Crystal & Space group & Method & Result \\
\hline
trigonal Se4 Te2 Ti1 W2 & P3m1, no. 156 & HSE12 & calculated band gap 0.0 eV \\
rhombohedral Ba1 Cu2 Rh1 & R3m, no. 160 & SOGGA11 & energy of formation -0.1 eV/atom \\
hexagonal Nb1 Ni1 Rh1 & P6$_{3}$/mmc, no. 194 & PET-OMat-S (machine-learned potential) & bulk modulus 219 GPa \\
rhombohedral O12 Sc6 W1 & R$\bar{3}$, no. 148 & HSE06 & calculated band gap 4.7 eV \\